Computed values

Task: estimate the PW6B95-D3(BJ)//ωB97X-D3(BJ) result for the reactant complex of the gas-phase abstraction Ta((CH3)3CN)(N(CH3)2)3 + H → Ta((CH3)3CN)(CH3NCH2)(N(CH3)2)2 + H2 (doublet state) (remark: not checked against measurements).
Answer: H_rel (298 K, separated reactants as zero) -42.2 kJ mol⁻¹

Task: estimate the ωB97M-V//ωB97X-D3(BJ) result for the product complex of the gas-phase reaction Hf(N(CH3)2)4 + cyclo[NHSiH2NHSiH2] → Hf(cyclo[NSiH2NHSiH2])(N(CH3)2)3 + HN(CH3)2 (singlet; second reactant: a molecular model of a silazane ring of two Si; surface modeled: silicon nitride) (remark: not checked against measurements; a structure keeps a stray imaginary mode).
Answer: H_rel (298 K, separated reactants as zero) -100.5 kJ mol⁻¹

Task: estimate the PBE0-D3(BJ)//ωB97X-D3(BJ) result for the entrance-channel complex of the gas-phase ScBr3 + Al(CH3)3 → Sc(CH3)Br2 + Al(CH3)2Br exchange reaction (spin-zero state) (remark: not checked against measurements).
Answer: H_rel (298 K, separated reactants as zero) -84.4 kJ mol⁻¹

Q: What does PBE0-D3(BJ)//ωB97X-D3(BJ) give for a ligand-transfer intermediate in the gas-phase reaction TaF5 + AlH3 → TaHF4 + AlH2F (singlet, with both the reactant and the product bonds) (remark: not checked against measurements)?
A: The H_rel (298 K, separated reactants as zero) is -124.8 kJ mol⁻¹.

Q: What does PW6B95-D3(BJ)//ωB97X-D3(BJ) give for the reactant complex of the gas-phase protolysis WH2Cp2 + HI → WH2CpI + CpH (spin-zero state) (remark: not checked against measurements)?
A: The H_rel (298 K, separated reactants as zero) is -32.5 kJ mol⁻¹.

Task: estimate the PBE0-D3(BJ)//ωB97X-D3(BJ) result for the product complex of the gas-phase ligand exchange Rh(CH2CHCH2)3 + SiCl4 → Rh(CH2CHCH2)2Cl + SiCl3CH2CHCH2 (singlet) (remark: not checked against measurements).
Answer: H_rel (298 K, separated reactants as zero) -34.4 kJ mol⁻¹

Q: What does PW6B95-D3(BJ)//ωB97X-D3(BJ) give for the reactant complex of the gas-phase insertion AlH(CH3)2 + SiCl2 → Al(SiHCl2)(CH3)2 (singlet) (remark: not checked against measurements)?
A: The H_rel (298 K, separated reactants as zero) is -78.5 kJ mol⁻¹.

Q: What does PW6B95-D3(BJ)//ωB97X-D3(BJ) give for the product complex of the gas-phase reaction Zr(N(CH3)2)4 + SiH3NHSiH3 → Zr(N(SiH3)2)(N(CH3)2)3 + HN(CH3)2 (singlet; second reactant: a molecular model of an imide bridge; surface modeled: silicon nitride) (remark: not checked against measurements)?
A: The H_rel (298 K, separated reactants as zero) is -104.0 kJ mol⁻¹.

Task: estimate the ωB97M-V//ωB97X-D3(BJ) result for the reactant complex of the gas-phase reaction Hf(CH3O)(MeCp)2(CH3) + SiH3NHSiH3 → Hf(N(SiH3)2)(CH3O)(MeCp)(CH3) + MeCpH (singlet; second reactant: a molecular model of an imide bridge; surface modeled: silicon nitride; MeCpH: 1-methylcyclopentadiene) (remark: not checked against measurements).
Answer: H_rel (298 K, separated reactants as zero) -32.1 kJ mol⁻¹

Task: estimate the ωB97M-V//ωB97X-D3(BJ) result for the reactant complex of the gas-phase reaction Ru(tmm)(CO)2 + SiH(OSiH3)3 → RuH(Si(OSiH3)3)(tmm)(CO)2 (singlet; second reactant: a molecular model of a hydride; surface modeled: silica; tmm: trimethylenemethane) (remark: not checked against measurements).
Answer: H_rel (298 K, separated reactants as zero) -126.0 kJ mol⁻¹

Task: estimate the r²SCAN-D4//ωB97X-D3(BJ) result for the pre-reaction complex of the gas-phase reaction MoCl5 + Si(CH3)(OSiH3)3 → Mo(CH3)Cl4 + SiCl(OSiH3)3 (doublet; second reactant: a molecular model of a methyl; surface modeled: a low-k organosilicate) (remark: not checked against measurements).
Answer: H_rel (298 K, separated reactants as zero) -32.7 kJ mol⁻¹

Q: What does PBE0-D3(BJ)//ωB97X-D3(BJ) give for the product complex of the gas-phase reaction Si(CH3)3(NHSi(CH3)3) + Si(O)(OSiH3)3 → Si(CH2)(CH3)2(NHSi(CH3)3) + Si(OH)(OSiH3)3 (doublet; second reactant: a molecular model of a non-bridging oxygen, which is an Si-O radical; surface modeled: silica) (remark: not checked against measurements)?
A: The H_rel (298 K, separated reactants as zero) is -131.7 kJ mol⁻¹.

Q: What does ωB97M-V//ωB97X-D3(BJ) give for a ligand-transfer intermediate in the gas-phase reaction In(CH3)3 + BH3 → InH(CH3)2 + BH2CH3 (singlet, with both the reactant and the product bonds) (remark: not checked against measurements)?
A: The H_rel (298 K, separated reactants as zero) is -115.9 kJ mol⁻¹.

Task: estimate the PW6B95-D3(BJ)//ωB97X-D3(BJ) result for the reactant complex of the gas-phase abstraction Ru(dmbd)(CO)3 + H → Ru(CH3C(CH2)C(CH2)CH2)(CO)3 + H2 (doublet; dmbd: 2,3-dimethylbutadiene) (remark: not checked against measurements).
Answer: H_rel (298 K, separated reactants as zero) -76.1 kJ mol⁻¹

Task: estimate the r²SCAN-D4//ωB97X-D3(BJ) result for the reactant complex of the gas-phase addition Mo((CH3)3CN)2(N(CH3)2)2 + H2O → Mo((CH3)3CNH)((CH3)3CN)(N(CH3)2)2(OH) (spin-zero state) (remark: not checked against measurements).
Answer: H_rel (298 K, separated reactants as zero) -24.9 kJ mol⁻¹

Q: What does PW6B95-D3(BJ)//ωB97X-D3(BJ) give for the pre-reactive complex for the oxidative addition reaction Ru(CO)3 + HI → RuHI(CO)3 in the gas phase (spin-zero state) (remark: not checked against measurements)?
A: The H_rel (298 K, separated reactants as zero) is -86.1 kJ mol⁻¹.